RbHg2In4 (space group I4/mmm)
functional: r2SCAN+rVV10
mass density: 8.06 g/cc
energy above the lowest-energy combination of other phases: 116 meV atom⁻¹
atomisation energy per atom: 1.91 eV atom⁻¹
Fermi-level density of states: 0.49 per eV per atom